Simulation summary

According to SevenNet-0 (machine-learned potential), Al₅CuNi₃Co (P4mm, tetragonal) has an elastic modulus C44 of 47.86 GPa, an isotropic Poisson ratio (VRH) of 0.389, a polycrystalline P-wave velocity of 5.756 km/s, a shear sound speed (polycrystalline) of 2.453 km/s and a Debye temperature from elastic wave velocities of 357.9 K.

According to MEAM (force field), CoTi (Pm-3m, cubic) (-0.75% equibiaxial strain in (001)) has a lowest optical phonon frequency at Γ (imaginary shown as negative) of 307.1 cm⁻¹.